| Compound | Case | Functional | Remark | NQCC C_Q for Ga-71 [MHz] |
|---|---|---|---|---|
| amorphous 1:4:1 indium-gallium-zinc oxide | Ga atom (bonded to 5 O; 3.37 Å from the defect) at an O vacancy holding one H (charge +1; as H on metal; the missing O was bonded to 1 In, 2 Ga and 1 Zn; nearest metals Ga at 1.8 Å, In at 2.3 Å, Ga at 2.8 Å, Zn at 2.9 Å and Zn at 3.2 Å) | HSE06 on r²SCAN geometries | such values missed their lab check; a learned potential made the glass | -12.0 |
| amorphous In-Ga oxide (In:Ga = 1:5) | Ga atom (bonded to 4 O; 3.66 Å from the defect) at an O vacancy (charge +2; the missing O was bonded to 3 Ga; nearest metals Ga at 1.6 Å, Ga at 2.4 Å, Ga at 3.1 Å, In at 3.3 Å and Ga at 3.6 Å) | LAK on r²SCAN geometries | such values missed their lab check; a learned potential made the glass; includes a lasting rearrangement of the glass; the sign means little, as η is near 1 | -13.8 |
| amorphous Ga-Zn-O with Ga:Zn = 5:1 | Ga atom (bonded to 4 O; to 5 O without the defect; 2.35 Å from the defect) at an O vacancy (charge 0; the missing O was bonded to 3 Ga; nearest metals Ga at 1.5 Å, Ga at 1.5 Å, Ga at 2.4 Å, Ga at 2.9 Å and Ga at 3.3 Å) | LAK on r²SCAN geometries | such values missed their lab check; a learned potential made the glass | 26.5 |